Calculated properties

[transition-state theory with Eckart tunneling on r2SCAN-D4//ωB97X-D3(BJ)] gas-phase oxidative addition RhCp + H2S → RhHCp(SH) (remark: the same calculation in ωB97M-V missed its lab check on rates; in ωB97M-V at 300 °C it's limited by collisions, so only an upper bound; part of the path wasn't followed, so the barrier may be higher; needs a change of spin, so may be far slower; overstated, as the saddle lies below the reactants; may be far slower at low pressure): log10 of the rate constant in cm³ molecule⁻¹ s⁻¹ (100 °C, triplet path, high-pressure limit) = -9.4, log10 of the rate constant in cm³ molecule⁻¹ s⁻¹ (200 °C, triplet path, high-pressure limit) = -9.3, log10 of the rate constant in cm³ molecule⁻¹ s⁻¹ (300 °C, triplet path, high-pressure limit) = -9.3, log10 of the rate constant in cm³ molecule⁻¹ s⁻¹ (400 °C, triplet path, high-pressure limit) = -9.3
[rev-vdW-DF2] cyclo[C(CH3)N(CH3)SiN(CH3)] adsorbed on Ni/Si-terminated NiSi(010) (axes b < a < c): net Bader charge on the adsorbate = -0.79 e, work function change on adsorption (one adsorbate per 1.16 nm²) = -1.10 eV, highest harmonic wavenumber of the adsorbate = 3013 cm-1
[rev-vdW-DF2] clean Ir(111), band of the Ir-H stretch of IrH bonded to 9 Ir (one mode per cell) at the reacting site before the step Me* + H* → CH4 (earlier: CH4 dissociates at a bond to H), A_cell = 1.0 nm² (remark: not checked against measurements): infrared intensity (per cell, field normal to the surface) = 0.3 km/mol
[r2SCAN on r2SCAN+rVV10 geometries] surface-hydroxylated m-ZrO2(-111) (4.5 OH_br/nm²), surface O atom (bonded to H and Zr, and to Si of the adsorbate; 0.2 Å above the adsorbate-free surface's top heavy atom) beside intact adsorbed SiH2Cl2, adsorbed at a surface density of 0.75 × 10¹⁴ per cm² (remark: at best metastable, as a reacted form is lower; a bond of the surface opens): Bader charge of O (ground state) = -1.44 e, Bader charge of O (with the core hole, counting its charge) = -0.89 e
[r2SCAN meta-GGA] N on O's site with added H near the interface of amorphous HfO2 on amorphous In2O3, 2.3 Å into the amorphous In2O3 from interface 1 (remark: one site in one model; includes a wider rearrangement of the stack; not checked against measurements): binding energy (positive if bound) relative to a free H atom (charge +2 before and after) = 3.58 eV
[HSE06 hybrid DFT] α-Al2O3 (space group R-3c), C on Al's site next to Ge on Al's site, charge +1, spin 1/2, about C3 symmetry, nucleus: Ge with 6 O at 1.85 to 1.93 Å, part of the defect, 3.6 Å from the atom with the most spin: quadrupole coupling eQVzz/h of ⁷³Ge = -6.80 MHz, field-gradient asymmetry η = 0.00, net spin on the atom (in its Voronoi cell) = 0.000 electrons
[rev-vdW-DF2] clean Ni(111), band of the symmetric Ni-Cl stretch of Cl bonded to three Ni (mixed with the motion of the slab's own bonds; one mode per cell) at the reacting site after the step MoO2Cl2 → MoO2Cl* + Cl*, A_cell = 0.8 nm² (remark: such values missed their lab check in r2SCAN+rVV10; the product may have lower forms): harmonic wavenumber = 307 cm-1
[PBEsol on r2SCAN geometries] orthorhombic IrSi (space group Pnma), Os diffusing by the vacancy mechanism, at an Ir lattice site with a paired Ir vacancy, cell axes ordered b < a < c (remark: not checked against measurements): solute-vacancy binding energy (positive if they attract) = 0.07 eV
[DD-PBE0 on HSE06 geometries] β-Ga2O3 (space group C2/m), pair made of a Zr-for-Ga substitution and a Li-for-Ga substitution, charge 0, spin 1/2, on the Ga site with 4 O at a mean 1.84 Å and the Ga site with 6 O at a mean 2.00 Å, about C1 symmetry, nucleus: Ga with 4 O at 1.81 to 1.89 Å, 1.89 Å from the atom with the most spin (remark: the isotropic part lacks core polarization): isotropic ⁶⁹Ga hyperfine coupling a = -81.1 MHz, axial ⁶⁹Ga hyperfine coupling b (A∥ = a + 2b) = 1.40 MHz
[optB88-vdW//rev-vdW-DF2] formation of Nb(CH3)2Cl2* and CH3* from Nb(CH3)3Cl2* on the Si-terminated (10-12) face of NbSi2 precoated with silicon at 13.7 at./nm², lateral cell area: 1.53 nm² (remark: the same calculation in rev-vdW-DF2 missed its lab check on clean surfaces' barriers; the layer has a lower arrangement that the search missed; the barrier may be too high, as the path starts above the reactants' lowest state): energy of the transition state relative to the gas-phase reactant = -0.28 eV, energy of the transition state less that on the clean surface, both relative to the gas = 1.13 eV
[HSE06 (partly with r2SCAN force constants) + T-matrix] rutile SnO2 (space group P42/mnm), vacancy on Sn's site, charge -4 (remark: not checked against measurements; the defect's scattering is probably a little low; a charged defect's resonance can depend on the cell's size; the change in the bonds probably reaches beyond the atoms calculated; a lower structure may have been missed; this charge state may not be the stable one): lowest resonant phonon-scattering frequency (sharp or broad, from the scattering phase shifts) = 2.6 THz
[HSE06 on r2SCAN+rVV10 geometries] T-phase (P42/nmc) HfO2 (112) film with 7 layers of metal ions and vacuum on both sides, Miller indices referred to a 3.6 × 3.6 × 5.2 Å cell, clean surface (remark: not checked against measurements; the k-mesh can miss a band edge): electron affinity (from the bulk band edge, mean of both faces) = 1.67 eV
[r2SCAN+rVV10] bilayer of WSSe (Se-W-S from the bottom) on WSSe (S-W-Se from the bottom) with its upper layer shifted 1/6 of the cell's long diagonal from AbA AbA stacking, at +4% biaxial strain, sites lettered from the bottom, anions in capitals, AbA BcB is at 1/3 (remark: not checked against measurements): energy relative to AbA BcB stacking = 45.47 meV per unit cell, interlayer spacing between the facing atomic planes = 3.633 Å, electrostatic potential step (vacuum above minus below) = -7.9 mV
[RPBE//rev-vdW-DF2] SiHCl2 on the Si-precovered (14.5 atoms nm⁻²), Si-terminated tetragonal WSi2(112) surface, lateral cell area: 1.24 nm² (remark: the same calculation in rev-vdW-DF2 missed its lab check on clean surfaces; an adsorbed state may be short-lived; the search may have missed a lower arrangement of the layer): formation energy (against HCl(g), SiH4(g) and H2(g)) = -1.84 eV, change in adsorption energy from the clean surface (positive if weaker) = 0.11 eV
[r2SCAN meta-GGA] orthorhombic PdSi (space group Pnma), MnP-type, b < a < c, (001)[010] shear, all other stress components relaxed (remark: the structure may change to another form before the highest stress): true shear stress (at 11.4% shear strain) = 7.09 GPa, true shear stress (at 12.2% shear strain) = 7.05 GPa, true shear stress (at 14% shear strain) = 7.21 GPa
[PBEsol ΔSCF on r2SCAN+rVV10 geometries] (0001)-oriented β-Si3N4 with surface concentrations of 6.0 × 10¹⁴ OH/cm² and 6.0 × 10¹⁴ NH/cm², C atom (in C11H24HfN3; bonded to H, 2 C and Hf; one of 5 alike) of reacted HfCp(NMe2)3 (turned into C11H24HfN3 (with H from the slab, on O)), adsorbed at a surface density of 0.67 × 10¹⁴ per cm² (remark: not checked against measurements; the surface is metastable, as it has a lower form; other products may be lower): core-level C 1s binding-energy shift (relative to C bonded to H, 2 C and Hf in gaseous HfCp(NMe2)3) = -0.28 eV
[DFT (PBEsol)] amorphous InGaZnO4 surface with 6.9 OH groups per nm², band of the bend of OH bonded to Ga and In (the lower in wavenumber of 2 such; one mode per cell) at the reacting site before the step O-AlCl2* + H2O → O-AlCl(OH)* + HCl (earlier: AlCl3 monomer binds at O-H and loses Cl as HCl), A_cell = 1.2 nm² (remark: not checked against measurements; one small patch, and a learned potential made the glass): infrared intensity (per cell, field normal to the surface) = 4.4 km/mol
[r2SCAN+rVV10] bare SrO-terminated tetragonal SrTiO3(001), etch step ClF3(g) → ClF2 (on 3 Sr) + F (on 2 Sr) (ClF3 breaking its Cl-F bond), A = 1.21 nm² per surface cell: zero-point correction to the reaction energy (from the separated reactants to the product) = -0.02 eV
[HSE06 hybrid DFT] N on O's site near the interface of amorphous HfO2 on amorphous InGaZn4O7, 1.7 Å into the amorphous HfO2 from interface 2, at a site bonded to 3 Hf (remark: one site in one model; this method missed its lab check): isotropic N-14 hyperfine coupling of the atom with the most spin (charge state +4) = 46.3 MHz
[LAK on r2SCAN geometries] heavily doped ZnTe (F-43m) with 1.56% substitution of Te by As ([As] = 2.8×10²⁰ cm⁻³), without spin-orbit coupling, r2SCAN+rVV10 cell size and shape kept as before doping, periodically spaced neutral dopants (remark: not checked against measurements): number of free holes per dopant = 1
[r2SCAN meta-GGA] Cu-on-Mo substitution at the tetragonal-MoSi2(110)/α-quartz-SiO2(0001) coincidence interface, O-terminated on the SiO2 side, substituting for Mo on the interface plane, one solute atom per 1.59 nm², matched at 9:7 surface cells, rotated by 19°, SiO2 strained by 4.4% and 4% (remark: not checked against measurements; an idealized interface, with no sites tried inside the SiO2; the partner has distorted; the solute relaxes over 1 Å off that site): segregation energy from a substitutional site in bulk MoSi2 (negative if bound) = -2.37 eV
[r2SCAN meta-GGA] amorphous Ga-Zn oxide (Ga:Zn = 5:1), 60 Ga atoms, defect-free, quenched sample 5 (remark: such values missed their lab check; a learned potential made the glass): mean size of the quadrupole coupling C_Q of ⁷¹Ga (over all) = 16.8 MHz, mean size of the quadrupole coupling C_Q of ⁷¹Ga (over the 37 bonded to 4 O) = 16.8 MHz, mean size of the quadrupole coupling C_Q of ⁷¹Ga (over the 22 bonded to 5 O) = 16.6 MHz
[r2SCAN meta-GGA] tetragonal CuAl2 (space group I4/mcm), Os impurity, rich limits from the elemental reference phases or the onset of spontaneous vacancy formation, neglecting secondary compound phases (remark: this method missed its lab check): equilibrium activation energy of diffusion by Al vacancies, from its most stable site (Cu-rich) = 2.92 eV, equilibrium activation energy of diffusion by Al vacancies, from its most stable site (Al-rich) = 3.89 eV
[RPBE] Al substituting for Mo at the tetragonal MoSi2(110)/Ta-terminated WC-type TaN(0001) coincidence interface, solute coverage 1 atom per 0.71 nm², 4:9 coincidence cell, 0.1° rotation, TaN strained 2.8% and 2.5% (remark: not checked against measurements; an idealized interface, with no sites tried inside the TaN): segregation energy from a substitutional site in bulk MoSi2 (negative if bound) (most stable site) = -1.88 eV
[HSE06 hybrid DFT] diamond cubic Si (space group Fd-3m), In on Si's site next to interstitial Ni, charge 0, spin 1/2, about Cs symmetry, nucleus: Si with 4 Si at 2.36 Å, 5.89 Å from the atom with the most spin, mean of 2 alike: net spin on the atom (in its Voronoi cell) = 0.018 electrons, net s spin on the atom (in its PAW sphere) = 0.002 electrons, net p spin on the atom (in its PAW sphere) = 0.006 electrons, net d spin on the atom (in its PAW sphere) = 0.001 electrons
[transition-state theory on HSE06-D3(BJ)//r2SCAN+rVV10 with a ωB97M-V cluster correction] α-quartz SiO2(0001) at a coverage of 9.7 F nm⁻², etch step (*O)SiF3 + H(g) → *O• + SiHF3(g) (H• breaking the last Si-O back bond, from the Si side; once the site has reacted with 1 HF), 1.44 nm² slab model (remark: r2SCAN+rVV10 missed its lab check on barriers; a lower path may exist; its electronic state is in doubt; semilocal DFT tends to lower or remove radicals' barriers): log10 of the rate of crossing the barrier in s⁻¹ (from the gas at 1 Torr, per free site, 25 °C) = -40.5, log10 of the rate of crossing the barrier in s⁻¹ (from the gas at 1 Torr, per free site, 250 °C) = -20.9, log10 of the rate of crossing the barrier in s⁻¹ (from the gas at 1 Torr, per free site, 600 °C) = -10.5
[harmonic transition-state theory on optB88-vdW//rev-vdW-DF2] Al(CH3)2Cl* → Al(CH3)Cl* + CH3* on Al3Ti(110) with Al termination and a CH3CH(CH3)O precoverage of 3.6 per nm², lateral cell area: 1.4 nm² (remark: the same calculation in rev-vdW-DF2 missed its lab check on clean surfaces' barriers; the layer rearranges into a higher form than its reference, and a lower one may exist; an adsorbed state may be short-lived; no saddle, and the path may rise further; may be too fast, as any rise to the separated fragments isn't counted): log10 of the forward rate constant in s⁻¹ (200 °C) = 5.8, log10 of the forward rate constant in s⁻¹ (300 °C) = 6.8, log10 of the forward rate constant in s⁻¹ (400 °C) = 7.5
[RPBE//rev-vdW-DF2] surface reaction Mo((CH3)3CN)2(N(CH3)2)2* -> Mo((CH3)3CN)2(N(CH3)2)* + N(CH3)2* on CO/Mo(110) at 4.6 CO per nm², lateral cell area: 1.75 nm²: activation barrier from the adsorbed reactant = 0.58 eV, energy of the transition state less that on the clean surface, both relative to the gas = 0.23 eV
[HISS] interstitial C near the interface of SiO2 on 4H-SiC(1-100), 0.6 Å into the amorphous SiO2 from interface 2, bonded to 1 O + 1 Si at charge +2, bonded to 3 Si at charge -2 (remark: one site in one model; one charge is only metastable; the same calculation in HSE06 missed its lab check): transition level above valence band of 4H-SiC (+2/+1) = -0.04 eV
[r2SCAN meta-GGA] ordinary near-interface N atom in the Si4O5N2/Si(001) system, 0.6 Å into the Si from interface 1, total charge +1, reaction: H in a bond of the channel → H on the interface's N (remark: one path at one site in one model; not checked against measurements): forward barrier = 1.37 eV
[HSE06 hybrid DFT] cubic Y2O3 (space group Ia-3), Ca on Y's site next to F on O's site, charge +1, spin 1/2, on the Y site with 6 O at a mean 2.28 Å, about C1 symmetry, nucleus: Ca with 5 O at 2.28 to 2.48 Å and 1 F at 2.43 Å, part of the defect, 2.48 Å from the atom with the most spin (remark: the isotropic part lacks core polarization): isotropic ⁴³Ca hyperfine coupling a = 1.09 MHz, axial ⁴³Ca hyperfine coupling b (A∥ = a + 2b) = -0.52 MHz
[ωB97M-V/SMD//B3LYP-D4] first transition state in the aqueous cleavage of the Si-P bond of SiH2(OH)-PH2 (a cluster model of phosphorus-doped silicon) by water (helped by NH3), 3 further explicit waters, etchant at 1 mol/L, associative path; at this point: Si-O forms and H transfer: Si-P Wiberg bond order (bond to the leaving group) = 0.90, intrinsic atomic orbital charge on the central Si = 1.01 e, intrinsic atomic orbital charge on the leaving P = -0.20 e, Si-O Wiberg bond order (forming bond) = 0.36